Computed values

At the DFT (r2SCAN) level, Eu2RhH6 [Fm-3m] shows a formation energy per atom of -0.64 eV/atom.